DFT results

crystal & symmetry & case & theory & change in cell volume [%] \\
\hline
Be$_{2}$SnPbAs$_{4}$ & I$\bar{4}$, no. 82 & at p = 2 GPa & HSE & -2.817 \\
SnSb$_{2}$Te$_{4}$ & R$\bar{3}$m, no. 166 & at p = 3 GPa & r²SCAN+rVV10 & -6.720 \\
GdSH & P4/nmm, no. 129 & at p = 4 GPa & GGA-PBEsol & -4.100 \\
Ge$_{7}$Si$_{2}$C & R3m, no. 160 & at p = 12 GPa & r²SCAN & -10.65 \\
InAl5As4P2 & P3m1 & at 2 GPa & HSE & -2.435 \\
TiNbPd$_{8}$ & P4/m, no. 83 & at p = 4 GPa & r²SCAN & -1.938 \\
MoSe$_{2}$ & P$\bar{6}$m2, no. 187 & at p = 4 GPa & HSE06+D3 & -7.552 \\
H6VO3F3 & R3m & at 1.5 GPa & GGA-PBEsol & -7.830 \\
ordered Cd$_{0.5}$Zn$_{0.5}$O & I4$_{1}$/amd, no. 141 & at p = 10 GPa & r²SCAN & -5.274 \\
LiNbO3-type ZnGeO$_{3}$ & - & at p = 4.5 GPa & HSE & -1.870 \\
C24H12 & P21/c & at 2 GPa & r²SCAN+D3(BJ) & -10.10 \\
Fe$_{2}$TeS$_{6}$ & P4$_{2}$/mnm, no. 136 & at p = 5 GPa & r²SCAN & -9.972 \\